Computed values

compound, space group, case, experiment, functional, result
AgGdO, "P4/nmm, #129", -, -, GGA-PBEsol, volumetric mass density 8.489 g/cc; average nearest-neighbor distance 2.448 angstrom; a 3.843 angstrom; c 7.446 angstrom; mean bond length between the Gd site and its 4 nearest neighbours 2.236 angstrom
As2O3, "P-42_1c, #114", -, As2O3 (amorphous): density = 3738 kg/m³ (298 K), r²SCAN, volumetric mass density 3.925 g/cc; average nearest-neighbor distance 1.798 angstrom; a 8.044 angstrom; c 5.174 angstrom; mean bond length between the As site and its 5 nearest neighbours 2.238 angstrom
FGaLi2O2, "P-3m1, #164", -, -, r²SCAN, volumetric mass density 4.346 g/cc; average nearest-neighbor distance 2.006 angstrom; a 2.898 angstrom; c 7.070 angstrom; mean bond length between the Ga site and its 6 nearest neighbours 1.995 angstrom
Ag2GaScSe2Te2, "C2, #5", -, -, HSE, volumetric mass density 5.250 g/cc; average nearest-neighbor distance 2.569 angstrom; a 8.727 angstrom; lattice parameter b 12.11 angstrom; c 6.206 angstrom; β (conventional cell) 134.2 °
La3OP2, "Immm, #71", -, -, r²SCAN, volumetric mass density 5.677 g/cc; average nearest-neighbor distance 2.826 angstrom; a 4.058 angstrom; lattice parameter b 5.866 angstrom; c 12.16 angstrom; mean bond length between the O site and its 6 nearest neighbours 2.802 angstrom
Al5RhTi, "P4/mmm, #123", -, -, r²SCAN, volumetric mass density 4.244 g/cc; average nearest-neighbor distance 2.576 angstrom; a 4.119 angstrom; c 6.589 angstrom; mean bond length between the Rh site and its 8 nearest neighbours 2.484 angstrom
BN, F-43m, +0.8% biaxial strain in the (110) plane, "unstrained BN (zincblende, F-43m): density = 3.49 g/cm³ (ceramic, sintered compact)", r²SCAN, volumetric mass density 3.445 g/cc; average nearest-neighbor distance 1.567 angstrom; distance from boron to the closest atom in its first coordination shell 1.567 angstrom; maximum distance from B to its first-shell neighbors 1.577 angstrom; strain perpendicular to the (110) plane -0.168 %
CSi3, "P3m1, #156", pressurized to 15 GPa, -, r²SCAN, volumetric mass density 3.070 g/cc; average nearest-neighbor distance 1.962 angstrom; distance from silicon to the closest atom in its first coordination shell 1.860 angstrom; maximum distance from Si to its first-shell neighbors 2.269 angstrom
Se2Te, "C2, #5", -, -, r2SCAN+D3(BJ), volumetric mass density 5.477 g/cc; β (conventional cell) 91.18 °
PdPtSi4, "P4/mmm, #123", -, -, GGA-PBEsol, volumetric mass density 7.208 g/cc; average nearest-neighbor distance 2.488 angstrom; a 4.096 angstrom; c 5.683 angstrom; mean bond length between the Si site and its 4 nearest neighbours 2.493 angstrom
O4SiSn, "P1, #1", -, -, GGA-PBEsol, volumetric mass density 3.043 g/cc; average nearest-neighbor distance 1.705 angstrom; a 5.292 angstrom; lattice parameter b 7.081 angstrom; c 7.089 angstrom; mean bond length at the Sn site for 4-fold coordination 1.940 angstrom
Al6YZr, "P-6m2, #187", -, -, r²SCAN, volumetric mass density 3.892 g/cc; average nearest-neighbor distance 2.792 angstrom; a 6.089 angstrom; c 4.545 angstrom; mean bond length between the Zr site and its 12 nearest neighbours 3.011 angstrom
As4Mo2TaW, "Amm2, #38", -, -, r²SCAN, volumetric mass density 10.81 g/cc; average nearest-neighbor distance 2.561 angstrom; a 3.360 angstrom; lattice parameter b 6.712 angstrom; c 11.67 angstrom; mean bond length between the As site and its 6 nearest neighbours 2.568 angstrom
CuNi7, "Fm-3m, #225", -, -, r²SCAN, volumetric mass density 9.286 g/cc; average nearest-neighbor distance 2.466 angstrom; a 6.975 angstrom; mean bond length between the Ni site and its 12 nearest neighbours 2.466 angstrom
In3NP2, "Imm2, #44", -, -, r²SCAN, volumetric mass density 5.316 g/cc; average nearest-neighbor distance 2.306 angstrom; a 3.954 angstrom; lattice parameter b 11.96 angstrom; c 5.557 angstrom; mean bond length between the N site and its 4 nearest neighbours 2.220 angstrom
Hf2CS, R-3m, -, -, r²SCAN, volumetric mass density 11.06 g/cc; average nearest-neighbor distance 2.386 angstrom; a 3.405 angstrom; c 17.99 angstrom; mean bond length between the S site and its 6 nearest neighbours 2.687 angstrom